When Ba2YInTe5 in Cmc2_1 is calculated with HSE06 + spin-orbit coupling, the Seebeck coefficient α at 600 K without doping is -452 μV K⁻¹ and the Seebeck coefficient α at 900 K without doping is -334 μV K⁻¹.

When Cu2CdSiSe2S2 in Fmm2 is calculated with r2SCAN + spin-orbit coupling (remark: The undoped crystal's own electrons and holes change the coefficient by 10 μV/K or more up to 10¹⁸ per cm³ at 900 K, and the second set's often at heavier doping and lower temperature too. Those values hang on the gap, and on giving electrons and holes the same relaxation time. r2SCAN usually makes a gap too narrow. HSE06 gives these bands a gap of 1.86 eV), the Seebeck coefficient along a at zero doping and T = 600 K is -580 μV K⁻¹, the Seebeck coefficient along a at zero doping and T = 900 K is -384 μV K⁻¹, the thermoelectric power of the undoped crystal parallel to the b axis at 600 K is -672 μV K⁻¹, the thermoelectric power of the undoped crystal parallel to the b axis at 900 K is -434 μV K⁻¹, the intrinsic Seebeck coefficient along the c axis at 600 K is -672 μV K⁻¹ and the intrinsic Seebeck coefficient along the c axis at 900 K is -452 μV K⁻¹.